According to AM05, TiVCd (space group I4mm) has an electronic density of states near the Fermi level (within about 0.2 eV) of 1.029 states/eV per atom and a mean Fermi velocity ⟨v$_{F}$⟩ of 2.482 10⁵ m/s.

According to PBEsol, WMoO$_{6}$ (tungsten molybdenum oxide) (space group P4/mmm) (at 6 gigapascals) has an electronic density of states near the Fermi level (within about 0.2 eV) of 0.078 states/eV per atom.

According to LDA, NiAs-type MoN (-2.4% [0001] uniaxial strain) has an electronic density of states near the Fermi level (within about 0.2 eV) of 0.435 states/eV per atom, a mean Fermi velocity ⟨v$_{F}$⟩ of 7.161 10⁵ m/s, an energy relative to the unstrained structure of 12.42 meV atom⁻¹ and an axial stress under uniaxial loading (tensile positive) of -17.66 GPa.

At the LDA level, Ga$_{2}$AlN$_{2}$As (space group P3m1) shows an electronic density of states near the Fermi level (within about 0.2 eV) of 0.162 states/eV per atom.

At the PBEsol level, GeSb$_{2}$Se$_{2}$Te$_{2}$ (space group R-3m) shows an electronic density of states near the Fermi level (within about 0.2 eV) of 0.118 states/eV per atom.

According to BLYP, AlB2-type WB2 (space group P6/mmm) has an electronic density of states near the Fermi level (within about 0.2 eV) of 0.539 states/eV per atom and a mean Fermi velocity ⟨v$_{F}$⟩ of 6.421 10⁵ m/s.

At the LDA level, GeHfCSn (space group R3m) shows an electronic density of states near the Fermi level (within about 0.2 eV) of 0.478 states/eV per atom.

According to r2SCAN, TaCoGe$_{2}$Si$_{2}$ (space group R3m) has an electronic density of states near the Fermi level (within about 0.2 eV) of 0.332 states/eV per atom.

According to r2SCAN, TiPtSi$_{2}$ (titanium platinum silicide) (space group Pmn2$_{1}$) (+0.75% equibiaxial strain in (001)) has an electronic density of states near the Fermi level (within about 0.2 eV) of 0.403 states/eV per atom.

At the PBE level, intermetallic Li$_{2}$MgMnPd$_{4}$ (space group R-3m) shows an electronic density of states near the Fermi level (within about 0.2 eV) of 0.237 states/eV per atom, a spin polarisation in the vicinity of the Fermi level of -5.21 % and a highest spin moment of any atom of 4.036 μ_B.

At the LDA level, an ultrathin sheet of PdTaNbSe$_{6}$ (palladium tantalum niobium selenide) (biaxial strain ε$_{∥}$ = +4.8%) shows an electronic density of states near the Fermi level (within about 0.2 eV) of 0.166 states/eV per atom and a mean in-plane 2D stress (positive = tensile) of 3.931 N/m.

At the LDA level, GeBiInTe$_{4}$ (space group I-4m2) (remark: doubtful) shows an electronic density of states near the Fermi level (within about 0.2 eV) of 0.318 states/eV per atom.